Computed values

HfSnTeSSe2, sheet by GGA-PBE -> mixing enthalpy ΔH_mix with respect to HfSnS2Se2 and HfSnTe2Se2 in the same 2D structure 5.381 meV/atom